Calculated properties

| Crystal | Symmetry | System | Method | Result |
|---|---|---|---|---|
| RuPdGe2 | Pmn21 | -0.75% biaxial strain in the (100) plane | r2SCAN meta-GGA | distance from palladium to the furthest atom in its first coordination sphere 2.581 angstrom; (100) out-of-plane strain 0.851 % |
| orthorhombic SnPd | - | +2% biaxial strain in the (100) plane | r2SCAN meta-GGA | distance from palladium to the furthest atom in its first coordination sphere 3.274 angstrom; (100) out-of-plane strain -2.510 % |
| Co5Pd3 | Pm | -0.5% biaxial strain in the (100) plane | DFT (PBEsol) | distance from palladium to the furthest atom in its first coordination sphere 2.780 angstrom; (100) out-of-plane strain 0.434 % |
| orthorhombic PdPt3Fe4 | Cmmm, No. 65 | +1% biaxial strain in the (010) plane | DFT (PBE) | distance from palladium to the furthest atom in its first coordination sphere 2.750 angstrom; (010) out-of-plane strain -0.577 % |
| monoclinic NiPd2PtGe4 | Pm, No. 6 | -4.5% biaxial strain in the (001) plane | DFT (PBE) | distance from palladium to the furthest atom in its first coordination sphere 3.080 angstrom; (001) out-of-plane strain 5.876 % |
| Rb2PdTe2 | Immm | -1.5% biaxial strain in the (001) plane | DFT-LDA | distance from palladium to the furthest atom in its first coordination sphere 2.598 angstrom; (001) out-of-plane strain 1.046 % |
| orthorhombic Sn2PtPd | Pmn21, No. 31 | - | DFT (PBEsol) | distance from palladium to the furthest atom in its first coordination sphere 3.157 angstrom |
| PtPdGeSi | Pmn21 | +2% uniaxial strain along [001] | DFT (PBEsol) | distance from palladium to the furthest atom in its first coordination sphere 3.054 angstrom; average transverse strain -0.708 % |
| monoclinic Pd5Pt3Ge8 | Pm, No. 6 | -0.5% biaxial strain in the (100) plane | DFT (PBE) | distance from palladium to the furthest atom in its first coordination sphere 3.031 angstrom; (100) out-of-plane strain 0.582 % |
| monoclinic Au4Pd | C2/m, No. 12 | -3% biaxial strain in the (010) plane | DFT (PBEsol) | distance from palladium to the furthest atom in its first coordination sphere 3.065 angstrom; (010) out-of-plane strain 5.495 % |
| orthorhombic NiPdSi2 | Pmn21, No. 31 | - | DFT-LDA | distance from palladium to the furthest atom in its first coordination sphere 2.784 angstrom |
| orthorhombic NiPdPtFe | Pmmm, No. 47 | +3% biaxial strain in the (001) plane | DFT (PBE) | distance from palladium to the furthest atom in its first coordination sphere 2.738 angstrom; (001) out-of-plane strain -3.465 % |